Simulation summary

Formula	Space group	Case	Method	Remark	Result
cubic rubidium lead trichloride	-	2 GPa	r²SCAN	-	harmonic mean of the directional hole effective masses 0.170 m_0
Hf₂ZrTiO₈	I-42m	-1.6% uniaxial deformation along [100]	PBE	-	harmonic mean of the directional hole effective masses 1.701 m_0; elastic strain energy 1.903 meV/atom; axial stress under uniaxial loading (tensile positive) -3.556 GPa
CaBi2SnO6	R-3	-	PBE	doubtful	harmonic mean of the directional hole effective masses 4.000 m_0
wolframite-type scandium tantalate	-	+3% [001] uniaxial strain, lateral dimensions fixed	PBE	-	harmonic mean of the directional hole effective masses 2.894 m_0; elastic strain energy 9.261 meV/atom; axial stress under uniaxial loading (tensile positive) 8.604 GPa
LiCd5O3F5	R3m	-	PBE	doubtful	harmonic mean of the directional hole effective masses 1.796 m_0
ScBN₂	Pmmn	with the lattice vectors of AlBN₂	rev-vdW-DF2	-	harmonic mean of the directional hole effective masses 0.740 m_0
LaAlNb₂O₈	C2	-	PBEsol	doubtful	harmonic mean of the directional hole effective masses 2.323 m_0
InGaAlN₃	Cmc2₁	+1% biaxial strain parallel to (010)	PBEsol	doubtful	harmonic mean of the directional hole effective masses 0.490 m_0
Sn₂GeSi₃N₈	Pm	-	PBEsol	doubtful	harmonic mean of the directional hole effective masses 1.665 m_0
YLuO₃	P3m1	(0001) biaxial strain, ε∥ = -3%, ε⊥ = 0	PBE	-	harmonic mean of the directional hole effective masses 0.897 m_0; elastic strain energy 32.46 meV/atom; average in-plane normal stress (+ tensile, − compressive) -13.40 GPa
ZrSiC₂	R3m	-0.8% uniaxial deformation along [0001]	PBEsol	-	harmonic mean of the directional hole effective masses 0.775 m_0; elastic strain energy 0.843 meV/atom; axial stress under uniaxial loading (tensile positive) -2.503 GPa
lead zirconium oxide	Amm2	+1% uniaxial deformation along [010]	r²SCAN	-	harmonic mean of the directional hole effective masses 0.608 m_0; elastic strain energy 0.797 meV/atom; axial stress under uniaxial loading (tensile positive) 1.890 GPa
Ba3Lu2S6	I4/mmm	-	PBEsol	-	harmonic mean of the directional hole effective masses 0.620 m_0
La₂ScAlO₆	C2/m	-	PBEsol	-	harmonic mean of the directional hole effective masses 1.415 m_0
SnSi₂O₆	C2	+2.4% biaxial strain parallel to (100)	SCAN	doubtful	harmonic mean of the directional hole effective masses 3.399 m_0
MgSn₂GeO₄	Cm	-	rev-vdW-DF2	doubtful	harmonic mean of the directional hole effective masses 2.554 m_0
Ge2Y2Te5	P-3m1	-1.5% uniaxial strain along [1-100]	LDA	-	harmonic mean of the directional hole effective masses 0.296 m_0; elastic strain energy 1.486 meV/atom; axial stress under uniaxial loading (tensile positive) -1.075 GPa
W₃MoSSe₇	P3m1	-	LDA	-	harmonic mean of the directional hole effective masses 0.984 m_0
half-Heusler HfPtGe	-	-	GLLB-SC	-	harmonic mean of the directional hole effective masses 0.280 m_0
ZrSi₂O₆	C222	with the lattice vectors of GeSi₂O₆	PBEsol	-	harmonic mean of the directional hole effective masses 2.391 m_0
InGa₂AlSe₆	Cm	-	PBE	-	harmonic mean of the directional hole effective masses 0.816 m_0
ordered Sn₀.₅Ge₀.₅S₂	P-3m1	-	r2SCAN+rVV10	-	harmonic mean of the directional hole effective masses 0.663 m_0
zinc silicon nitride	R3m	-	r2SCAN+D3(BJ)	-	harmonic mean of the directional hole effective masses 0.677 m_0
Hg₂ZnTe₃	C2	-1% biaxial strain parallel to (001)	LDA	-	harmonic mean of the directional hole effective masses 0.498 m_0